Computed values

Within PBE+D3, MgCdZnO₃ in P3m1 (+4.5% strain along [0001], no Poisson relaxation) is found to have a theoretical electronic band gap of 0.45 eV.

Within MACE-MPA-0 (machine-learned potential), TiNb₄VN₆ in P3m1 is found to have a formation energy from the elements of -1.09 eV/atom.

BaSrMgTeO₆ in F4̄3m was studied in DFT (PBE), where its average electron effective mass equals 0.34 mₑ.

Within DFT (PBE), rubidium telluride (Rb₂Te) in P6₃/mmc (pressure: 4.5 GPa) is found to have a mh* (harmonic average over directions) of 0.386 mₑ.